DFT results

non-crystalline Te64.2As27Se8.8 by HSE06 (remark: a learned potential made the glass) => calculated gap without tail states 1.323 eV
amorphous Al53Si47 oxide by r²SCAN+rVV10 (remark: a learned potential made the glass) => mean Born charge (Al) 2.73 e, mean Born charge (O) -1.70 e, mean Born charge (Si) 3.18 e
non-crystalline Y2O3-doped HfO2 (23.5 mol% Y2O3) by r²SCAN with HSE06's shift (remark: a learned potential made the glass) => calculated Tauc gap 5.533 eV, refractive index at 633 nm 2.050
a-Ni0.5Ta0.3B0.2 by r²SCAN (remark: a learned potential made the glass; not converged) => thermopower at 300 K 2.0 μV/K